1. LiAgSb2Se4 (No. 10): r²SCAN mean Bader basin volume (Li) 4.2 Å³, mean Bader basin volume (Ag) 19.6 Å³, mean Bader basin volume (Sb) 22.0 Å³, mean Bader basin volume (Se) 30.3 Å³
2. Ba2Zn (No. 36): r²SCAN mean Bader basin volume (Ba) 42.8 Å³, mean Bader basin volume (Zn) 50.5 Å³